First-principles data

HSE06 run on hexagonal hafnium nitride (HfN) (No. 194), (101̄0) slab, 10.8 Å thin film (remark: doubtful: it includes the strain energy of another functional's geometry) finished: surface formation energy = 2.18 J/m^2
PBEsol run on (110)-oriented orthorhombic La₂Sb surface (No. 62), 8.1 Å thin film finished: surface formation energy = 0.89 J/m^2
TM run on YZr2N3 (I4/mmm), (001) surface, 7.0 Å film (remark: doubtful: it includes the strain energy of another functional's geometry) finished: surface formation energy = 1.88 J/m^2
PET-MAD-S 1.6 (machine-learned potential) run on (101̄0)-oriented hP6-tungsten diboride surface, 10.1 Å thin film finished: surface formation energy = 3.56 J/m^2
rev-vdW-DF2 run on (110)-oriented cubic Zr₂MoRh surface (No. 225), 6.9 Å thin film (remark: doubtful: it includes the strain energy of another functional's geometry) finished: surface formation energy = 2.34 J/m^2
EAM (force field) run on (112̄0)-oriented trigonal Cu₃Al surface (No. 156), 6.6 Å thin film finished: surface formation energy = 1.41 J/m^2
r2SCAN run on (110)-oriented tetragonal Ti₄CO surface (No. 109), 4.9 Å thin film finished: surface formation energy = 2.71 J/m^2
LDA run on (101)-oriented tetragonal Ti₃Zn₂Ga surface (No. 123), 8.1 Å thin film (remark: doubtful: it includes the strain energy of another functional's geometry) finished: surface formation energy = 2.29 J/m^2
PET-MAD-S 1.6 (machine-learned potential) run on (112̄0)-oriented trigonal Ta₂CN surface (No. 156), 8.1 Å thin film finished: surface formation energy = 1.88 J/m^2
PBEsol run on (100)-oriented monoclinic CaIn₃Bi₂ surface (No. 15), 10.6 Å thin film finished: surface formation energy = 0.49 J/m^2
PBEsol run on (110)-oriented cubic MnRuNiGa surface (No. 216), 6.2 Å thin film finished: surface formation energy = 2.10 J/m^2
HSE06 run on WRh3 (Pmmn), (001) surface, 4.7 Å film (remark: doubtful: it includes the strain energy of another functional's geometry) finished: surface formation energy = 2.63 J/m^2
BEEF-vdW run on (110)-oriented cubic MgScRhZn surface (No. 216), 6.8 Å thin film (remark: doubtful: it includes the strain energy of another functional's geometry) finished: surface formation energy = 1.20 J/m^2
SCAN run on Cd3STe2 (Imm2), (010) surface, 13.3 Å film (remark: doubtful: it includes the strain energy of another functional's geometry) finished: surface formation energy = 0.26 J/m^2
MACE-MPA-0 (machine-learned potential) run on (112̄0)-oriented rhombohedral RhPt₂Zn surface (No. 166), 9.6 Å thin film finished: surface formation energy = 1.83 J/m^2
MACE-MPA-0 (machine-learned potential) run on NbW2Mo (F-43m), (110) surface, 4.5 Å film finished: surface formation energy = 2.71 J/m^2